[transition-state theory on rev-vdW-DF2//r2SCAN+rVV10] bare Cu(111) slab, reaction C2F3O2* + H2 → CF3COOH + H* at a full inhibitor layer of CF3COOH (bound by CF3COOH → C2O2F3* + ½ H2; 6.1 per nm²), A = 1.48 nm², P = 10 Pa (remark: r2SCAN+rVV10 missed its lab check on layers' densities and losses): k_B T² d ln k/dT for the reaction from the adsorbed state at 250 °C = 0.52 eV, log10 of the first-order rate constant for reaction of the adsorbed species, in s⁻¹, at 250 °C = 7.8, log10 of the rate constant of the reverse reaction in s⁻¹ at 250 °C = 6.8, log10 of the reaction probability per impingement at T = 250 °C = -9.6
[transition-state theory on r2SCAN+rVV10] amorphous Ta₂O₅ with 4.7×10¹⁴ OH/cm², reaction O-H* + MoCl5 → O-MoCl4* + HCl at a full inhibitor layer of trimethoxy(propyl)silane (bound by Si(nPr)(OMe)3 + H* → SiC5H13O2* + CH4O; 1.6 per nm²), less one molecule per cell,, A = 1.27 nm², P = 10 Pa (remark: not checked against measurements; one patch of a glass that a learned potential made; the slab has a lower form; with estimated vibrations): k_B T² d ln k/dT for the reaction from the adsorbed state at 400 °C = 0.50 eV, log10 of the prefactor of the reaction from the adsorbed state in s⁻¹ at 400 °C = 13.2, log10 of the first-order rate constant for reaction of the adsorbed species, in s⁻¹, at 400 °C = 9.5, log10 of the rate constant of the reverse reaction in s⁻¹ at 400 °C = 9.4, log10 of the reaction probability per impingement at T = 400 °C = 0.0
[transition-state theory on rev-vdW-DF2//r2SCAN+rVV10] hydroxylated wurtzite ZnO(0001) (5.6 bridging OH/nm²), reaction [C4H9S]* + HfCl4 → Cl* + [C4H9S]HfCl3* at a full inhibitor layer of butanethiol (bound by BuSH + OH* → C4H9S* + H2O; 5.5 per nm²), A = 1.44 nm², P = 10 Pa (remark: not checked against measurements; from a constrained structure, not a true saddle; the polar slab has an unscreened field; the top may be a constrained point on the way into the layer; the top of the way in, as none of the reaction's own was located; with estimated vibrations): k_B T² d ln k/dT for the reaction from the adsorbed state at 250 °C = 2.49 eV, log10 of the first-order rate constant for reaction of the adsorbed species, in s⁻¹, at 250 °C = -12.3, log10 of the forward turnover frequency in s⁻¹ at 250 °C, neglecting the reverse reaction = -23.0
[transition-state theory on HSE06-D3(BJ)//r2SCAN+rVV10] amorphous SiO₂ with 4.1×10¹⁴ OH/cm², reaction [C6H5O]* + Ru(EtCp)2 → EtCp* + [C6H5O]Ru(EtCp) (Ru(EtCp)2 = bis(ethylcyclopentadienyl)ruthenium) at a full inhibitor layer of phenol (bound by phenol + OH* → C6H5O* + H2O; 4.1 per nm²), A = 1.45 nm², P = 10 Pa (remark: not checked against measurements; from a constrained structure, not a true saddle; one patch of a glass that a learned potential made; the slab has a lower form; with estimated vibrations): k_B T² d ln k/dT for the reaction from the adsorbed state at 250 °C = 6.09 eV, log10 of the first-order rate constant for reaction of the adsorbed species, in s⁻¹, at 250 °C = -47.6, log10 of the reaction probability per impingement at T = 250 °C = -57.9